With PET-MAD-S 1.6 (machine-learned potential), we obtain for ordered Ge₁.₅Si₁.₅N₄ (C2) (-0.5% axial strain in the [100] direction) a V/N of 10.3 Å³/atom. With PET-OMat-S (machine-learned potential), we obtain for Co₆NbTi (P4/mmm) a V/N of 11.8 Å³/atom. Calculations on NbW2Mo2 (Fmm2) (+1.5% biaxial strain in the (001) plane) with MACE-MPA-0 (machine-learned potential) yield a V/N of 16.6 Å³/atom. Calculations on ordered Cd₀.₅Hg₀.₅Te (R3m) with PET-OMat-S (machine-learned potential) yield a V/N of 36.7 Å³/atom.